* CoPd$_{2}$Pt (P2/m, No. 10): r2SCAN meta-GGA density of states within about 0.2 eV of the Fermi energy 0.964 states/eV per atom, average Fermi velocity 3.547 10⁵ m/s, near-E$_{F}$ spin polarization -51.68 %, highest spin magnetic moment among all atomic sites 2.220 Bohr magnetons